First-principles data

At the HSE06-D3(BJ)//r2SCAN+rVV10 level, the etch step (*O)SiF3 + HCl(g) → *OH + SiClF3(g) (HCl breaking the last Si-O back bond; once the site has reacted with 2 HF) on α-quartz SiO₂(101̄0) with a vicinal silanol density of 7.6 nm⁻² (in-plane cell area of 1.31 nm²) (remark: not checked against measurements) shows an adsorption energy before reaction (negative if bound) of -0.39 eV, a reaction energy (from the separated reactants to the separated products) of 0.29 eV, a reaction energy (from the separated reactants to the adsorbed products, before desorption) of 0.00 eV and a desorption energy of the gaseous product of 0.29 eV.